* Cu3NiPt2 (space group P-3m1), -1% biaxial strain in the (0001) plane: EAM (force field) cell volume per atom 12 Å^3/atom
* Ti2N2O (space group Cmc21): MACE-MPA-0 (machine-learned potential) (remark: without LO-TO splitting) highest phonon wavenumber at q = 0 (without LO–TO splitting) 743 cm⁻¹